Computed values

Formula  Symmetry  System  Functional  E<sub>vac</sub> − E<sub>F</sub> [eV]
Mg2Co3Si  R-3m  (02-21) surface  DFT (r2SCAN)  4.20
Fe<sub>5</sub>Zn<sub>4</sub> (411)  I4/mmm  -  DFT (r2SCAN)  4.52